Calculated properties

Hf2TiRu (space group P4/mmm) by LDA (remark: doubtful: it includes the strain energy of another functional's geometry) -> formation energy per atom -0.32 eV atom⁻¹
Al5P2As2Sb (space group R3m) by r2SCAN -> formation energy per atom -0.55 eV atom⁻¹